DFT results

VWMo (space group P3m1), (02-21) surface by r2SCAN => E_surf 3.44 J m⁻²
trigonal SrCa3Al3Si5 (space group No. 156) by linear response in r²SCAN => dimensionless e-ph coupling constant 0.93